Crystal & Functional & Remark & Result \\
\hline
film of hexagonal TaSi$_2$(10-10) on cubic SrTiO$_3$(110) & r2SCAN+rVV10 & this method failed a lab check: work of separation & work of separation per unit area 1.95 J/m^2 \\
Yb on 6H-SiC(000-1) & r2SCAN with HSE06 band edges & this method failed its lab check & Φ$_{Bn}$ 1.86 eV; Φ$_{Bp}$ 1.04 eV \\